DFT results

In vacancy near the In-terminated InAs(001)/HfO2 interface, 3.5 Å into the InAs from interface 2, the lower cation-terminated (001) face of InAs against HfO2, at a site bonded to 4 As / DFT-r2SCAN (remark: one site in one model; one charge is only metastable; a nearby site is lower; a lower state of another sort isn't counted; the same calculation in HSE06 missed its lab check) / transition level above valence band of InAs (-2/-3) 0.32 eV